Calculations on In (R-3m) with r²SCAN+SOC (remark: doubtful) yield a near-Fermi-level density of states (DOS, window half-width ≈ 0.4 eV) of 0.420 states/eV per atom.

Calculations on NbW₃S₈ (Pmm2) with optB88-vdW yield a near-Fermi-level density of states (DOS, window half-width ≈ 0.4 eV) of 0.282 states/eV per atom.

With PBE, we obtain for ZrNb4VN6 (P3m1) (at 12 GPa) a near-Fermi-level density of states (DOS, window half-width ≈ 0.4 eV) of 0.507 states/eV per atom.

With r²SCAN+rVV10, we obtain for WRu₁₁ (R32) a near-Fermi-level density of states (DOS, window half-width ≈ 0.4 eV) of 0.857 states/eV per atom.

With PBEsol, we obtain for Te₃MoO₁₂ (P4/mmm) (remark: doubtful) a near-Fermi-level density of states (DOS, window half-width ≈ 0.4 eV) of 0.065 states/eV per atom.

Calculations on WSiO₄ (Pnc2) with r2SCAN yield a near-Fermi-level density of states (DOS, window half-width ≈ 0.4 eV) of 0.321 states/eV per atom.

Calculations on InAl₅N₅P (P3m1) (in the unit cell of GaAl₅N₅P) with r2SCAN (remark: doubtful) yield a near-Fermi-level density of states (DOS, window half-width ≈ 0.4 eV) of 0.211 states/eV per atom.

Calculations on SnHf₃Ge₄ (P3m1) with PBE yield a near-Fermi-level density of states (DOS, window half-width ≈ 0.4 eV) of 0.556 states/eV per atom.

Calculations on Mo4AlC3 (P63/mmc) (+3% uniaxial strain along [11-20]) with optB88-vdW yield a near-Fermi-level density of states (DOS, window half-width ≈ 0.4 eV) of 0.625 states/eV per atom.

With LDA, we obtain for NbV2WSi8 (Pmmm) a near-Fermi-level density of states (DOS, window half-width ≈ 0.4 eV) of 0.343 states/eV per atom.

Calculations on HfSnSe4 (Imma) with PBE yield a near-Fermi-level density of states (DOS, window half-width ≈ 0.4 eV) of 0.226 states/eV per atom.

With LDA, we obtain for W4SeTe7 (Pm) (-1.5% biaxial strain in the (001) plane) (remark: doubtful: the average over energy may be far from the value at the Fermi level itself, and can even change the other way) a near-Fermi-level density of states (DOS, window half-width ≈ 0.4 eV) of 0.268 states/eV per atom.